Q: What does LDA give for B3 aluminium antimonide(110) surface (slab thickness = 10.8 Å)?
A: The surface energy σ is 0.71 J m-2.

Task: estimate the PBEsol result for the (100) surface plane of hafnium zirconate (HfZrO4) (Cmmm) (slab thickness = 10.2 Å).
Answer: surface energy σ 1.21 J m-2

Q: What does vdW-DF-cx give for W3MoSi8(010) surface (Cmmm) (slab thickness = 11.8 Å) (remark: doubtful: it includes the strain energy of another functional's geometry)?
A: The surface energy σ is 2.88 J m-2.

Q: What does PBEsol give for HfNbN2(010) surface (C2/m) (slab thickness = 7.7 Å) (remark: doubtful: it includes the strain energy of another functional's geometry)?
A: The surface energy σ is 2.83 J m-2.

Task: estimate the LDA result for rock salt rubidium chloride(001) surface (slab thickness = 6.5 Å) (remark: doubtful: it includes the strain energy of another functional's geometry).
Answer: surface energy σ 0.17 J m-2

Task: estimate the PBEsol result for InGa2PSb2(100) surface (I-4m2) (slab thickness = 4.3 Å).
Answer: surface energy σ 0.44 J m-2

Task: estimate the LDA result for the (100) surface of TaNiAl2 (I-4m2) (5.6 Å film).
Answer: surface energy σ 2.21 J m-2

Q: What does r2SCAN+D3(BJ) give for LiBi(110) surface (P4/mmm) (slab thickness = 14.2 Å) (remark: doubtful: it includes the strain energy of another functional's geometry)?
A: The surface energy σ is 0.57 J m-2.

Q: What does PET-OMat-S (machine-learned potential) give for the (11-20) surface plane of nickel monoaluminide (NiAl) (R-3m) (slab thickness = 6.8 Å)?
A: The surface energy σ is 1.63 J m-2.

Task: estimate the EAM (force field) result for CoNiCu(010) surface (Imm2) (slab thickness = 3.6 Å).
Answer: surface energy σ 1.86 J m-2

Task: estimate the PBEsol result for MgAu2TiGe2(11-20) surface (R3m) (slab thickness = 6.4 Å).
Answer: surface energy σ 1.26 J m-2

Task: estimate the MACE-MPA-0 (machine-learned potential) result for Sc2In(11-20) surface (P63/mmc) (slab thickness = 5.0 Å).
Answer: surface energy σ 0.94 J m-2

Task: estimate the LAK result for NaBeAs(11-20) surface (P63/mmc) (slab thickness = 5.7 Å) (remark: doubtful: it includes the strain energy of another functional's geometry).
Answer: surface energy σ 0.92 J m-2

Task: estimate the PET-OMat-S (machine-learned potential) result for WMoIn2As2(100) surface (C2/m) (slab thickness = 4.7 Å).
Answer: surface energy σ 0.56 J m-2

Task: estimate the LDA result for the (100) surface of Pd2GeSi (Pmn21) (6.9 Å film) (remark: doubtful: it includes the strain energy of another functional's geometry).
Answer: surface energy σ 1.44 J m-2

Q: What does r2SCAN+rVV10 give for the (001) surface of rock-salt MgS (Fm-3m) (15.7 Å film) (remark: doubtful: it includes the strain energy of another functional's geometry)?
A: The surface energy σ is 0.65 J m-2.